## cyclo[CH(SiI3)CHCHCHCH] adsorbed on Si-terminated C49-TiSi2(021) (axes a < c < b)
detailed balance with unit sticking on optB88-vdW//rev-vdW-DF2 results
remark: the same calculation in rev-vdW-DF2 missed its lab check on binding energies
log10 of the desorption rate constant in s⁻¹ (200 °C): 5.3
log10 of the desorption rate constant in s⁻¹ (300 °C): 7.8
log10 of the desorption rate constant in s⁻¹ (400 °C): 9.6

## CH₃ adsorbed on the Ir (111) facet
detailed balance with unit sticking on rev-vdW-DF2 results
remark: this method missed its lab check on binding energies
log10 of the desorption rate constant in s⁻¹ (200 °C): -6.7
log10 of the desorption rate constant in s⁻¹ (300 °C): -2.8
log10 of the desorption rate constant in s⁻¹ (400 °C): -0.1

## MoCl₅ adsorbed on the Mo (321) facet
detailed balance with unit sticking on rev-vdW-DF2 results
remark: this method missed its lab check on binding energies; some starts fell apart, so it may be short-lived
log10 of the desorption rate constant in s⁻¹ (200 °C): -55.7
log10 of the desorption rate constant in s⁻¹ (300 °C): -42.9
log10 of the desorption rate constant in s⁻¹ (400 °C): -33.9

## cyclo-C(CHCH₃)CHCHCHCH adsorption structure on Ru(0001)
detailed balance with unit sticking on optB88-vdW//rev-vdW-DF2 results
remark: the same calculation in rev-vdW-DF2 missed its lab check on binding energies
log10 of the desorption rate constant in s⁻¹ (200 °C): -18.9
log10 of the desorption rate constant in s⁻¹ (300 °C): -12.3
log10 of the desorption rate constant in s⁻¹ (400 °C): -7.7

## Ni(CH₂CHCH₂)₂ adsorbed on the Ni/Si termination of NiSi(111)
detailed balance with unit sticking on RPBE//rev-vdW-DF2 results
remark: the same calculation in rev-vdW-DF2 missed its lab check on binding energies
log10 of the desorption rate constant in s⁻¹ (200 °C): 0.0
log10 of the desorption rate constant in s⁻¹ (300 °C): 3.2
log10 of the desorption rate constant in s⁻¹ (400 °C): 5.3

## I2 on Al-terminated gamma-TiAl(110)
detailed balance with unit sticking on r2SCAN+rVV10//rev-vdW-DF2 results
remark: the same calculation in rev-vdW-DF2 missed its lab check on binding energies; the slab's lower magnetic state isn't used
log10 of the desorption rate constant in s⁻¹ (200 °C): 1.9
log10 of the desorption rate constant in s⁻¹ (300 °C): 4.2
log10 of the desorption rate constant in s⁻¹ (400 °C): 5.8

## cyclo[CH2CH2CH2CH2CH2CH2] adsorbed on Rh(111)
detailed balance with unit sticking on optB88-vdW//rev-vdW-DF2 results
remark: the same calculation in rev-vdW-DF2 missed its lab check on binding energies
log10 of the desorption rate constant in s⁻¹ (200 °C): 6.5
log10 of the desorption rate constant in s⁻¹ (300 °C): 8.0
log10 of the desorption rate constant in s⁻¹ (400 °C): 9.0

## chd adsorbed on W(110), chd: 1,3-cyclohexadiene
detailed balance with unit sticking on RPBE//rev-vdW-DF2 results
remark: the same calculation in rev-vdW-DF2 missed its lab check on binding energies
log10 of the desorption rate constant in s⁻¹ (200 °C): 5.9
log10 of the desorption rate constant in s⁻¹ (300 °C): 8.1
log10 of the desorption rate constant in s⁻¹ (400 °C): 9.5

## Al(N(CH₃)₂)2Cl/RuAl(100) (Al-terminated)
detailed balance with unit sticking on RPBE//rev-vdW-DF2 results
remark: the same calculation in rev-vdW-DF2 missed its lab check on binding energies
log10 of the desorption rate constant in s⁻¹ (200 °C): 4.2
log10 of the desorption rate constant in s⁻¹ (300 °C): 6.9
log10 of the desorption rate constant in s⁻¹ (400 °C): 8.9

## SiH₂F₂ adsorbed on the Si-terminated NbSi₂(101̄2) surface
detailed balance with unit sticking on optB88-vdW//rev-vdW-DF2 results
remark: the same calculation in rev-vdW-DF2 missed its lab check on binding energies; some starts fell apart, so it may be short-lived
log10 of the desorption rate constant in s⁻¹ (200 °C): 9.7
log10 of the desorption rate constant in s⁻¹ (300 °C): 11.0
log10 of the desorption rate constant in s⁻¹ (400 °C): 11.8

## PF₃ adsorbed on the Pt (111) facet
detailed balance with unit sticking on RPBE//rev-vdW-DF2 results
remark: the same calculation in rev-vdW-DF2 missed its lab check on binding energies
log10 of the desorption rate constant in s⁻¹ (200 °C): 6.2
log10 of the desorption rate constant in s⁻¹ (300 °C): 8.0
log10 of the desorption rate constant in s⁻¹ (400 °C): 9.2

## Ru(dmbd)(CO)3 adsorbed on Ru/Si-terminated CsCl-type RuSi(110), dmbd: 2,3-dimethylbutadiene
detailed balance with unit sticking on optB88-vdW//rev-vdW-DF2 results
remark: the same calculation in rev-vdW-DF2 missed its lab check on binding energies
log10 of the desorption rate constant in s⁻¹ (200 °C): 8.5
log10 of the desorption rate constant in s⁻¹ (300 °C): 10.0
log10 of the desorption rate constant in s⁻¹ (400 °C): 11.1

## Al(N(CH₃)₂)2Cl* on NiAl(110) with mixed Al/Ni termination
detailed balance with unit sticking on optB88-vdW//rev-vdW-DF2 results
remark: the same calculation in rev-vdW-DF2 missed its lab check on binding energies
log10 of the desorption rate constant in s⁻¹ (200 °C): -9.0
log10 of the desorption rate constant in s⁻¹ (300 °C): -4.0
log10 of the desorption rate constant in s⁻¹ (400 °C): -0.5

## MoH2Cp2 adsorbed on Si-terminated Mo3Si(110)
detailed balance with unit sticking on rev-vdW-DF2 results
remark: this method missed its lab check on binding energies
log10 of the desorption rate constant in s⁻¹ (200 °C): 2.5
log10 of the desorption rate constant in s⁻¹ (300 °C): 5.2
log10 of the desorption rate constant in s⁻¹ (400 °C): 7.0

## CH₃N(CH₃)CHO adsorbed on the Cu (111) facet
detailed balance with unit sticking on rev-vdW-DF2 results
remark: this method missed its lab check on binding energies
log10 of the desorption rate constant in s⁻¹ (200 °C): 10.5
log10 of the desorption rate constant in s⁻¹ (300 °C): 11.5
log10 of the desorption rate constant in s⁻¹ (400 °C): 12.1

## Al(CH₃)₃ adsorbed on the Al-terminated Al₃Ta(110) surface
detailed balance with unit sticking on r2SCAN+rVV10//rev-vdW-DF2 results
remark: the same calculation in rev-vdW-DF2 missed its lab check on binding energies; some starts fell apart, so it may be short-lived
log10 of the desorption rate constant in s⁻¹ (200 °C): 4.2
log10 of the desorption rate constant in s⁻¹ (300 °C): 6.6
log10 of the desorption rate constant in s⁻¹ (400 °C): 8.3

## Pt(acac)2 adsorbed on Si-terminated PtSi(011) (axes b < a < c), acac: acetylacetonate
detailed balance with unit sticking on optB88-vdW//rev-vdW-DF2 results
remark: the same calculation in rev-vdW-DF2 missed its lab check on binding energies
log10 of the desorption rate constant in s⁻¹ (200 °C): -6.3
log10 of the desorption rate constant in s⁻¹ (300 °C): -2.1
log10 of the desorption rate constant in s⁻¹ (400 °C): 0.8

## HN(CH₃)₂ adspecies on the Si termination of tetragonal WSi₂(112)
detailed balance with unit sticking on r2SCAN+rVV10//rev-vdW-DF2 results
remark: the same calculation in rev-vdW-DF2 missed its lab check on binding energies
log10 of the desorption rate constant in s⁻¹ (200 °C): 0.8
log10 of the desorption rate constant in s⁻¹ (300 °C): 3.6
log10 of the desorption rate constant in s⁻¹ (400 °C): 5.5

## chd adsorbed on N/Ti-terminated TiN(100), chd: 1,3-cyclohexadiene
detailed balance with unit sticking on rev-vdW-DF2 results
remark: this method missed its lab check on binding energies
log10 of the desorption rate constant in s⁻¹ (200 °C): 8.9
log10 of the desorption rate constant in s⁻¹ (300 °C): 10.3
log10 of the desorption rate constant in s⁻¹ (400 °C): 11.2

## SiH₂I₂ adsorbed on the Co/Si termination of CoSi₂(110)
detailed balance with unit sticking on r2SCAN+rVV10//rev-vdW-DF2 results
remark: the same calculation in rev-vdW-DF2 missed its lab check on binding energies
log10 of the desorption rate constant in s⁻¹ (200 °C): 6.4
log10 of the desorption rate constant in s⁻¹ (300 °C): 8.2
log10 of the desorption rate constant in s⁻¹ (400 °C): 9.4

## Ti(C₆H₆)₂ adsorbed on the Al-terminated Al₃Ti(110) surface
detailed balance with unit sticking on r2SCAN+rVV10//rev-vdW-DF2 results
remark: the same calculation in rev-vdW-DF2 missed its lab check on binding energies
log10 of the desorption rate constant in s⁻¹ (200 °C): 9.3
log10 of the desorption rate constant in s⁻¹ (300 °C): 10.5
log10 of the desorption rate constant in s⁻¹ (400 °C): 11.4

## CH₂CHCHCHCCH/θ-CuAl₂(001) (Al-terminated)
detailed balance with unit sticking on optB88-vdW//rev-vdW-DF2 results
remark: the same calculation in rev-vdW-DF2 missed its lab check on binding energies
log10 of the desorption rate constant in s⁻¹ (200 °C): -13.5
log10 of the desorption rate constant in s⁻¹ (300 °C): -7.5
log10 of the desorption rate constant in s⁻¹ (400 °C): -3.4

## SiBr₄(ads) on hex. MoSi₂(101̄1) (Si-term.)
detailed balance with unit sticking on rev-vdW-DF2 results
remark: this method missed its lab check on binding energies
log10 of the desorption rate constant in s⁻¹ (200 °C): 11.6
log10 of the desorption rate constant in s⁻¹ (300 °C): 12.4
log10 of the desorption rate constant in s⁻¹ (400 °C): 12.9

## Al(CH₃CH(CH₂)CH₃)F₂/CoAl(110) (Al/Co-terminated)
detailed balance with unit sticking on r2SCAN+rVV10//rev-vdW-DF2 results
remark: the same calculation in rev-vdW-DF2 missed its lab check on binding energies; the slab's lower magnetic state isn't used
log10 of the desorption rate constant in s⁻¹ (200 °C): -3.3
log10 of the desorption rate constant in s⁻¹ (300 °C): 0.5
log10 of the desorption rate constant in s⁻¹ (400 °C): 3.1